DFT results

Compound, Symmetry, Method, Electronic density of states near the Fermi level (within about 0.4 eV) [states/eV per atom]
Ta3W2Al6, Cmmm, MS-PBEl, 0.477